Relaxed structures from a DFT study of the etch step (*Ge)(*GeH)2Ge• + C2F6(g) → (*Ge)(*GeH)2GeF + CF3(CF2)(g) (the dangling bond taking F from C2F6) on Ge(110), with one H on each top Ge atom

They can include metastable forms, forms that only their symmetry keeps from distorting, and reference structures, such as a clean host or a free molecule. Many lattices were held, and may come from another functional. Learned potentials proposed many of the starting structures, and made any amorphous part.

A slab (60 Ge and 23 H atoms, net moment 1 μB), relaxed in r2SCAN+rVV10 with the first 24 atoms held:
83
Lattice="11.9997 0 0 0 11.3135 0 0 0 30" pbc="T T F"
H 2 0.518 6
H 6 0.518 6
H 10 0.518 6
H 0 3.724 6
H 4 3.724 6
H 8 3.724 6
H 2 6.175 6
H 6 6.175 6
H 10 6.175 6
H 0 9.381 6
H 4 9.381 6
H 8 9.381 6
Ge 2 1.414 7.253
Ge 6 1.414 7.253
Ge 10 1.414 7.253
Ge 0 2.828 7.253
Ge 4 2.828 7.253
Ge 8 2.828 7.253
Ge 2 7.071 7.253
Ge 6 7.071 7.253
Ge 10 7.071 7.253
Ge 0 8.485 7.253
Ge 4 8.485 7.253
Ge 8 8.485 7.253
Ge 2 0.001 9.238
Ge 9.999 0.002 9.238
Ge 0 4.243 9.24
Ge 4 4.244 9.238
Ge 7.999 4.245 9.238
Ge 2 5.659 9.239
Ge 6 5.658 9.24
Ge 10.001 5.658 9.239
Ge 0 9.9 9.239
Ge 3.999 9.898 9.238
Ge 8 9.899 9.238
Ge 5.999 11.31 9.236
Ge 1.998 1.413 11.237
Ge 6 1.418 11.232
Ge 10.001 1.414 11.236
Ge -0.001 2.834 11.24
Ge 3.998 2.831 11.239
Ge 8 2.831 11.239
Ge 2.002 7.073 11.236
Ge 6 7.072 11.237
Ge 9.998 7.072 11.236
Ge -0.001 8.491 11.242
Ge 4 8.491 11.241
Ge 8 8.492 11.24
Ge 2.001 0.005 13.237
Ge 10.001 0.007 13.238
Ge 0.001 4.248 13.238
Ge 4.004 4.247 13.234
Ge 7.999 4.245 13.233
Ge 1.999 5.665 13.24
Ge 6.002 5.661 13.24
Ge 10.004 5.664 13.239
Ge 0.001 9.904 13.241
Ge 4.003 9.905 13.237
Ge 8.001 9.906 13.238
Ge 6.001 0.009 13.25
Ge 2 1.436 15.213
Ge 6 1.412 15.245
Ge 10.003 1.437 15.215
Ge 0.002 2.823 15.215
Ge 4.01 2.809 15.223
Ge 7.992 2.808 15.224
Ge 2.004 7.094 15.218
Ge 6.004 7.092 15.217
Ge 10.003 7.092 15.218
Ge 0.003 8.478 15.22
Ge 4.005 8.48 15.215
Ge 8.003 8.479 15.215
H 1.989 0.528 16.469
H 10.013 0.528 16.469
H 0.002 3.728 16.472
H 3.995 3.728 16.471
H 8.005 3.729 16.471
H 2.004 6.185 16.473
H 6.003 6.184 16.472
H 10.002 6.183 16.473
H 0.002 9.383 16.477
H 4.009 9.393 16.467
H 7.998 9.391 16.468

A slab (2 C, 6 F, 60 Ge and 23 H atoms, net moment 1 μB), relaxed in r2SCAN+rVV10 with the first 24 atoms held:
91
Lattice="11.9997 0 0 0 11.3135 0 0 0 30" pbc="T T F"
H 2 0.518 6
H 6 0.518 6
H 10 0.518 6
H 0 3.724 6
H 4 3.724 6
H 8 3.724 6
H 2 6.175 6
H 6 6.175 6
H 10 6.175 6
H 0 9.381 6
H 4 9.381 6
H 8 9.381 6
Ge 2 1.414 7.253
Ge 6 1.414 7.253
Ge 10 1.414 7.253
Ge 0 2.828 7.253
Ge 4 2.828 7.253
Ge 8 2.828 7.253
Ge 2 7.071 7.253
Ge 6 7.071 7.253
Ge 10 7.071 7.253
Ge 0 8.485 7.253
Ge 4 8.485 7.253
Ge 8 8.485 7.253
Ge 2.003 0.001 9.239
Ge 6 0 9.237
Ge 9.998 0.001 9.239
Ge 0.001 4.243 9.239
Ge 4.001 4.244 9.241
Ge 8.001 4.243 9.24
Ge 2 5.658 9.238
Ge 6.001 5.658 9.24
Ge 10.001 5.658 9.238
Ge 0 9.902 9.241
Ge 4.001 9.899 9.238
Ge 7.999 9.899 9.24
Ge 2.004 1.413 11.238
Ge 6.001 1.415 11.236
Ge 9.999 1.413 11.238
Ge 0.002 2.828 11.237
Ge 4.003 2.834 11.245
Ge 7.999 2.833 11.243
Ge 2.002 7.074 11.233
Ge 6.001 7.072 11.239
Ge 10.001 7.073 11.235
Ge 0.001 8.493 11.242
Ge 4.002 8.492 11.24
Ge 8.001 8.492 11.242
Ge 2.005 0.004 13.24
Ge 10.001 0.005 13.24
Ge 0.004 4.243 13.232
Ge 4.006 4.248 13.242
Ge 7.999 4.247 13.239
Ge 2 5.66 13.229
Ge 6.003 5.667 13.247
Ge 10.006 5.657 13.229
Ge 0.003 9.904 13.242
Ge 4.006 9.904 13.238
Ge 7.999 9.905 13.241
Ge 6.002 0.013 13.257
Ge 2.004 1.437 15.215
Ge 10.003 1.44 15.214
Ge 0.005 2.821 15.212
Ge 4.012 2.81 15.228
Ge 7.993 2.811 15.225
Ge 2 7.081 15.209
Ge 6.003 7.094 15.231
Ge 10.006 7.08 15.208
Ge 0.003 8.469 15.216
Ge 3.995 8.472 15.212
Ge 8.012 8.471 15.215
Ge 6.003 1.413 15.257
H 1.994 0.529 16.47
H 10.014 0.532 16.47
H 0.004 3.73 16.467
H 3.992 3.724 16.48
H 8.013 3.731 16.473
H 2 6.171 16.463
H 6 6.177 16.479
H 10.006 6.173 16.464
H 0.001 9.37 16.476
H 3.962 9.39 16.457
H 8.049 9.383 16.465
F 6.023 10.096 18.081
F 5.83 8.041 18.762
C 5.973 9.308 19.155
F 3.638 9.561 19.373
F 7.112 9.426 19.836
C 4.779 9.719 20.045
F 4.902 10.998 20.401
F 4.747 8.962 21.142

A slab (2 C, 6 F, 60 Ge and 23 H atoms, net moment 1 μB), relaxed in r2SCAN+rVV10 with the first 24 atoms held:
91
Lattice="11.9997 0 0 0 11.3135 0 0 0 30" pbc="T T F"
H 2 0.518 6
H 6 0.518 6
H 10 0.518 6
H 0 3.724 6
H 4 3.724 6
H 8 3.724 6
H 2 6.175 6
H 6 6.175 6
H 10 6.175 6
H 0 9.381 6
H 4 9.381 6
H 8 9.381 6
Ge 2 1.414 7.253
Ge 6 1.414 7.253
Ge 10 1.414 7.253
Ge 0 2.828 7.253
Ge 4 2.828 7.253
Ge 8 2.828 7.253
Ge 2 7.071 7.253
Ge 6 7.071 7.253
Ge 10 7.071 7.253
Ge 0 8.485 7.253
Ge 4 8.485 7.253
Ge 8 8.485 7.253
Ge 2.001 0.002 9.239
Ge 9.998 0.001 9.239
Ge 0 4.241 9.24
Ge 3.998 4.245 9.24
Ge 8.001 4.244 9.24
Ge 1.998 5.657 9.238
Ge 6 5.656 9.239
Ge 10.001 5.657 9.238
Ge 0 9.902 9.24
Ge 3.999 9.898 9.239
Ge 8 9.898 9.24
Ge 5.999 11.312 9.232
Ge 2.001 1.414 11.239
Ge 5.998 1.419 11.222
Ge 9.998 1.413 11.239
Ge -0.001 2.83 11.241
Ge 3.998 2.837 11.243
Ge 7.999 2.835 11.242
Ge 1.997 7.07 11.235
Ge 5.999 7.066 11.239
Ge 10.002 7.069 11.235
Ge -0.001 8.492 11.241
Ge 3.998 8.484 11.236
Ge 8 8.485 11.238
Ge 2.001 0.001 13.237
Ge 9.998 0.002 13.238
Ge 0.001 4.241 13.241
Ge 3.998 4.254 13.242
Ge 8.001 4.252 13.24
Ge 1.995 5.667 13.24
Ge 10.006 5.664 13.238
Ge 0 9.9 13.243
Ge 3.994 9.889 13.236
Ge 8.005 9.892 13.238
Ge 5.998 11.294 13.202
Ge 6 5.67 13.251
Ge 5.999 1.479 15.123
Ge 1.993 1.414 15.227
Ge 10.006 1.418 15.227
Ge 0.001 2.811 15.221
Ge 3.973 2.825 15.228
Ge 8.025 2.826 15.226
Ge 2.002 7.091 15.222
Ge 6 7.096 15.235
Ge 9.996 7.09 15.217
Ge 4 8.481 15.226
Ge 8 8.481 15.228
Ge 11.998 8.474 15.224
F 5.997 0.391 16.538
H 1.999 0.509 16.482
H 10.005 0.513 16.481
H 0.002 3.715 16.479
H 4.005 3.715 16.493
H 7.992 3.718 16.49
H 1.996 6.176 16.471
H 5.999 6.179 16.482
H 10 6.177 16.468
H 3.99 9.411 16.459
H 8.021 9.405 16.466
H 11.995 9.382 16.478
F 5.921 8.566 18.62
C 6.1 9.882 18.63
F 3.831 10.416 18.85
F 7.332 10.204 18.983
F 5.286 0.625 19.396
C 5.032 10.631 19.396
F 4.976 10.217 20.68

A slab (2 C, 6 F, 60 Ge and 23 H atoms, net moment 1 μB), relaxed in r2SCAN+rVV10 with the first 24 atoms held:
91
Lattice="11.9997 0 0 0 11.3135 0 0 0 30" pbc="T T F"
H 2 0.518 6
H 6 0.518 6
H 10 0.518 6
H 0 3.724 6
H 4 3.724 6
H 8 3.724 6
H 2 6.175 6
H 6 6.175 6
H 10 6.175 6
H 0 9.381 6
H 4 9.381 6
H 8 9.381 6
Ge 2 1.414 7.253
Ge 6 1.414 7.253
Ge 10 1.414 7.253
Ge 0 2.828 7.253
Ge 4 2.828 7.253
Ge 8 2.828 7.253
Ge 2 7.071 7.253
Ge 6 7.071 7.253
Ge 10 7.071 7.253
Ge 0 8.485 7.253
Ge 4 8.485 7.253
Ge 8 8.485 7.253
Ge 2 0.002 9.239
Ge 6 -0.001 9.236
Ge 9.998 0.003 9.238
Ge -0.001 4.243 9.24
Ge 3.999 4.245 9.24
Ge 7.999 4.244 9.24
Ge 1.998 5.659 9.239
Ge 6 5.658 9.241
Ge 10 5.659 9.24
Ge -0.001 9.902 9.24
Ge 4 9.899 9.239
Ge 8 9.9 9.239
Ge 1.998 1.416 11.237
Ge 5.999 1.419 11.232
Ge 10 1.416 11.235
Ge -0.001 2.836 11.241
Ge 3.999 2.835 11.243
Ge 7.999 2.835 11.244
Ge 1.999 7.074 11.235
Ge 6 7.072 11.238
Ge 9.999 7.074 11.237
Ge -0.001 8.494 11.242
Ge 4 8.491 11.24
Ge 7.999 8.492 11.241
Ge 2.001 0.008 13.239
Ge 5.998 0.01 13.247
Ge 10 0.008 13.235
Ge 7.999 4.249 13.241
Ge 11.999 4.249 13.24
Ge 3.999 4.252 13.238
Ge 1.995 5.667 13.237
Ge 6 5.665 13.243
Ge 10.002 5.668 13.242
Ge 0.001 9.906 13.242
Ge 4 9.905 13.236
Ge 7.998 9.908 13.237
Ge 1.999 1.438 15.216
Ge 5.995 1.419 15.232
Ge 9.998 1.434 15.212
Ge 4.006 2.814 15.224
Ge 7.988 2.808 15.225
Ge 11.997 2.821 15.217
Ge 1.997 7.091 15.217
Ge 5.998 7.1 15.219
Ge 10 7.096 15.221
Ge 0 8.483 15.225
Ge 3.993 8.481 15.215
Ge 8.001 8.484 15.216
H 1.994 0.531 16.472
H 10.018 0.517 16.46
H 4 3.729 16.475
H 7.997 3.721 16.476
H 11.994 3.724 16.475
H 1.999 6.183 16.472
H 6 6.187 16.472
H 9.996 6.192 16.479
H 0.004 9.387 16.483
H 3.984 9.395 16.465
H 8.007 9.399 16.467
F 5.895 10.481 18.118
F 7.901 1.107 18.296
F 5.291 1.025 19.07
C 6.053 11.252 19.194
C 7.538 0.351 19.334
F 8.306 10.576 19.369
F 5.671 10.57 20.275
F 7.71 1.046 20.457

A slab (2 C, 6 F, 60 Ge and 23 H atoms, net moment 1 μB), relaxed in r2SCAN+rVV10 with the first 24 atoms held:
91
Lattice="11.9997 0 0 0 11.3135 0 0 0 30" pbc="T T F"
H 2 0.518 6
H 6 0.518 6
H 10 0.518 6
H 0 3.724 6
H 4 3.724 6
H 8 3.724 6
H 2 6.175 6
H 6 6.175 6
H 10 6.175 6
H 0 9.381 6
H 4 9.381 6
H 8 9.381 6
Ge 2 1.414 7.253
Ge 6 1.414 7.253
Ge 10 1.414 7.253
Ge 0 2.828 7.253
Ge 4 2.828 7.253
Ge 8 2.828 7.253
Ge 2 7.071 7.253
Ge 6 7.071 7.253
Ge 10 7.071 7.253
Ge 0 8.485 7.253
Ge 4 8.485 7.253
Ge 8 8.485 7.253
Ge 2 0.002 9.24
Ge 9.999 0.002 9.237
Ge 0 4.244 9.239
Ge 4 4.245 9.239
Ge 7.999 4.245 9.239
Ge 1.999 5.659 9.24
Ge 6 5.659 9.241
Ge 10 5.659 9.24
Ge 0 9.9 9.24
Ge 4 9.9 9.239
Ge 8 9.899 9.239
Ge 6 11.312 9.238
Ge 1.999 1.415 11.238
Ge 6 1.42 11.234
Ge 10.002 1.417 11.231
Ge 0.001 2.837 11.24
Ge 3.999 2.835 11.245
Ge 8 2.835 11.242
Ge 2.001 7.073 11.237
Ge 6 7.073 11.237
Ge 9.998 7.072 11.238
Ge 0 8.492 11.244
Ge 4 8.492 11.242
Ge 8 8.493 11.243
Ge 2.002 0.008 13.24
Ge 10.001 0.01 13.229
Ge 4.003 4.25 13.242
Ge 7.998 4.248 13.239
Ge 0.001 4.25 13.24
Ge 1.998 5.668 13.244
Ge 6.001 5.665 13.243
Ge 10.003 5.667 13.245
Ge 0 9.907 13.241
Ge 4.004 9.907 13.239
Ge 8.001 9.908 13.239
Ge 6.002 0.012 13.255
Ge 1.999 1.437 15.219
Ge 10.002 1.439 15.204
Ge 0.002 2.825 15.218
Ge 4.01 2.809 15.232
Ge 7.991 2.81 15.23
Ge 2.001 7.097 15.223
Ge 6.002 7.097 15.22
Ge 10.001 7.093 15.227
Ge 0 8.483 15.224
Ge 4.001 8.483 15.22
Ge 8.003 8.484 15.221
Ge 6.001 1.412 15.253
H 10.013 0.503 16.435
H 1.985 0.528 16.473
H 0.005 3.736 16.47
H 3.995 3.728 16.479
H 8.009 3.735 16.473
H 1.999 6.188 16.479
H 6.003 6.188 16.474
H 10.002 6.183 16.481
H 0 9.39 16.48
H 4.006 9.398 16.471
H 7.999 9.398 16.473
F 10.137 2.795 18.438
F 8.467 1.422 18.665
F 10.933 0.21 18.967
C 9.466 2.033 19.304
C 10.419 0.984 19.924
F 8.961 2.807 20.263
F 11.411 1.601 20.565
F 9.749 0.221 20.788

A slab (2 C, 6 F, 60 Ge and 23 H atoms, net moment 1 μB), relaxed in r2SCAN+rVV10 with the first 24 atoms held:
91
Lattice="11.9997 0 0 0 11.3135 0 0 0 30" pbc="T T F"
H 2 0.518 6
H 6 0.518 6
H 10 0.518 6
H 0 3.724 6
H 4 3.724 6
H 8 3.724 6
H 2 6.175 6
H 6 6.175 6
H 10 6.175 6
H 0 9.381 6
H 4 9.381 6
H 8 9.381 6
Ge 2 1.414 7.253
Ge 6 1.414 7.253
Ge 10 1.414 7.253
Ge 0 2.828 7.253
Ge 4 2.828 7.253
Ge 8 2.828 7.253
Ge 2 7.071 7.253
Ge 6 7.071 7.253
Ge 10 7.071 7.253
Ge 0 8.485 7.253
Ge 4 8.485 7.253
Ge 8 8.485 7.253
Ge 2 0.003 9.239
Ge 9.999 0.003 9.239
Ge 0 4.244 9.239
Ge 3.999 4.245 9.239
Ge 8 4.245 9.238
Ge 1.999 5.659 9.24
Ge 6 5.658 9.24
Ge 10.001 5.659 9.24
Ge 0 9.902 9.239
Ge 3.999 9.9 9.238
Ge 8 9.899 9.239
Ge 6 11.312 9.235
Ge 1.999 1.416 11.236
Ge 6.001 1.422 11.229
Ge 10.002 1.416 11.238
Ge 0.001 2.837 11.241
Ge 3.999 2.835 11.242
Ge 8.002 2.835 11.241
Ge 2 7.073 11.237
Ge 6 7.071 11.238
Ge 10.001 7.074 11.236
Ge 0.001 8.494 11.242
Ge 4 8.49 11.238
Ge 8 8.49 11.239
Ge 2.001 0.007 13.235
Ge 6 0.003 13.237
Ge 9.998 0.008 13.238
Ge 4 4.249 13.24
Ge -0.001 4.251 13.24
Ge 7.999 4.252 13.236
Ge 1.997 5.668 13.242
Ge 5.999 5.663 13.244
Ge 10.002 5.67 13.242
Ge 0 9.907 13.241
Ge 3.999 9.903 13.236
Ge 8 9.903 13.236
Ge 1.998 1.434 15.214
Ge 6.003 1.415 15.217
Ge 10.001 1.436 15.216
Ge 0 2.823 15.216
Ge 4.009 2.805 15.226
Ge 7.993 2.811 15.222
Ge 1.999 7.097 15.221
Ge 5.998 7.097 15.22
Ge 9.998 7.098 15.221
Ge -0.001 8.484 15.223
Ge 3.999 8.484 15.22
Ge 7.997 8.484 15.219
H 1.982 0.52 16.465
H 10.007 0.527 16.471
H 0.002 3.726 16.475
H 4.002 3.715 16.481
H 7.997 3.724 16.474
H 1.999 6.189 16.476
H 5.998 6.188 16.476
H 9.999 6.189 16.475
H 0.002 9.391 16.479
H 4.006 9.403 16.469
H 7.991 9.403 16.468
F 4.324 0.755 18.168
F 7.119 0.728 18.429
F 6.108 10.219 19.044
C 6.3 0.192 19.336
C 4.945 0.939 19.335
F 5.145 2.243 19.523
F 4.171 0.469 20.314
F 6.864 0.289 20.539

A slab (2 C, 6 F, 60 Ge and 23 H atoms, net moment 1 μB), relaxed in r2SCAN+rVV10 with the first 24 atoms held:
91
Lattice="11.9997 0 0 0 11.3135 0 0 0 30" pbc="T T F"
H 2 0.518 6
H 6 0.518 6
H 10 0.518 6
H 0 3.724 6
H 4 3.724 6
H 8 3.724 6
H 2 6.175 6
H 6 6.175 6
H 10 6.175 6
H 0 9.381 6
H 4 9.381 6
H 8 9.381 6
Ge 2 1.414 7.253
Ge 6 1.414 7.253
Ge 10 1.414 7.253
Ge 0 2.828 7.253
Ge 4 2.828 7.253
Ge 8 2.828 7.253
Ge 2 7.071 7.253
Ge 6 7.071 7.253
Ge 10 7.071 7.253
Ge 0 8.485 7.253
Ge 4 8.485 7.253
Ge 8 8.485 7.253
Ge 2.001 0.002 9.238
Ge 6 -0.001 9.237
Ge 9.998 0.002 9.24
Ge 0 4.243 9.239
Ge 4 4.244 9.241
Ge 8 4.243 9.24
Ge 1.999 5.658 9.239
Ge 6 5.657 9.241
Ge 10 5.658 9.239
Ge -0.001 9.901 9.24
Ge 4 9.899 9.237
Ge 8 9.898 9.239
Ge 1.999 1.416 11.235
Ge 6 1.419 11.235
Ge 10.001 1.415 11.238
Ge 0 2.835 11.239
Ge 4 2.835 11.245
Ge 8 2.835 11.245
Ge 2 7.07 11.238
Ge 5.999 7.067 11.241
Ge 9.999 7.07 11.236
Ge -0.001 8.491 11.243
Ge 4 8.487 11.235
Ge 7.999 8.487 11.238
Ge 2 0.005 13.231
Ge 6.001 0.005 13.248
Ge 9.999 0.005 13.238
Ge 0 4.246 13.239
Ge 4.002 4.242 13.249
Ge 7.997 4.247 13.244
Ge 1.998 5.661 13.242
Ge 10.003 5.663 13.24
Ge 0 9.904 13.241
Ge 4 9.905 13.226
Ge 8.001 9.902 13.232
Ge 5.999 5.664 13.253
Ge 1.995 1.427 15.212
Ge 6.002 1.401 15.246
Ge 10 1.433 15.217
Ge 0 2.818 15.215
Ge 4.009 2.795 15.235
Ge 7.989 2.803 15.228
Ge 2.002 7.093 15.218
Ge 6.001 7.108 15.226
Ge 10.003 7.09 15.218
Ge 0.002 8.479 15.222
Ge 3.995 8.488 15.206
Ge 8.009 8.484 15.214
H 3.977 9.42 16.442
H 1.966 0.51 16.458
H 10.009 0.525 16.473
H 0.003 3.721 16.474
H 4 3.708 16.486
H 7.996 3.718 16.479
H 2.009 6.19 16.477
H 5.996 6.207 16.487
H 10 6.183 16.474
H 0.001 9.384 16.48
H 8.028 9.406 16.458
F 4.091 0.435 18.207
F 6.079 9.839 18.35
F 4.206 9.204 19.253
C 4.734 0.189 19.35
C 5.239 10.04 19.366
F 5.765 1.026 19.459
F 3.899 0.388 20.369
F 5.875 9.794 20.511

A slab (1 F, 60 Ge and 23 H atoms), relaxed in r2SCAN+rVV10 with the first 24 atoms held:
84
Lattice="11.9997 0 0 0 11.3135 0 0 0 30" pbc="T T F"
H 2 0.518 6
H 6 0.518 6
H 10 0.518 6
H 0 3.724 6
H 4 3.724 6
H 8 3.724 6
H 2 6.175 6
H 6 6.175 6
H 10 6.175 6
H 0 9.381 6
H 4 9.381 6
H 8 9.381 6
Ge 2 1.414 7.253
Ge 6 1.414 7.253
Ge 10 1.414 7.253
Ge 0 2.828 7.253
Ge 4 2.828 7.253
Ge 8 2.828 7.253
Ge 2 7.071 7.253
Ge 6 7.071 7.253
Ge 10 7.071 7.253
Ge 0 8.485 7.253
Ge 4 8.485 7.253
Ge 8 8.485 7.253
Ge 1.999 0 9.238
Ge 10 0.001 9.238
Ge 3.998 4.244 9.238
Ge 7.997 4.244 9.238
Ge 11.998 4.242 9.239
Ge 1.998 5.657 9.238
Ge 5.997 5.659 9.24
Ge 9.999 5.657 9.237
Ge -0.001 9.899 9.239
Ge 3.998 9.897 9.24
Ge 8.002 9.899 9.24
Ge 6 11.309 9.23
Ge 2.003 1.414 11.235
Ge 6.003 1.415 11.22
Ge 10.003 1.415 11.234
Ge 0.003 2.834 11.239
Ge 4.003 2.833 11.238
Ge 8.002 2.833 11.237
Ge 2 7.067 11.236
Ge 6 7.07 11.239
Ge 10.001 7.065 11.236
Ge -0.001 8.485 11.237
Ge 3.998 8.487 11.241
Ge 8.002 8.487 11.239
Ge 2.002 0 13.231
Ge 10.004 0.002 13.231
Ge 0.002 4.241 13.243
Ge 4.002 4.246 13.24
Ge 8 4.248 13.236
Ge 1.999 5.661 13.239
Ge 6 5.666 13.245
Ge 10.004 5.661 13.239
Ge 0.003 9.897 13.236
Ge 3.999 9.895 13.242
Ge 8.01 9.893 13.241
Ge 6.005 11.296 13.203
Ge 6.004 1.466 15.134
Ge 1.994 1.412 15.22
Ge 10.009 1.416 15.219
Ge 0.002 2.809 15.22
Ge 3.979 2.816 15.226
Ge 8.025 2.821 15.222
Ge 2.007 7.092 15.216
Ge 6.002 7.1 15.222
Ge 9.999 7.09 15.216
Ge 0.003 8.471 15.215
Ge 4.002 8.484 15.231
Ge 8.004 8.483 15.23
F 6.009 0.37 16.534
H 1.994 0.505 16.473
H 10.005 0.51 16.474
H 0.003 3.71 16.479
H 4.005 3.714 16.486
H 8.001 3.72 16.483
H 2.001 6.18 16.468
H 6.002 6.187 16.473
H 10.008 6.177 16.467
H 0.003 9.379 16.469
H 3.996 9.395 16.48
H 8.011 9.394 16.479
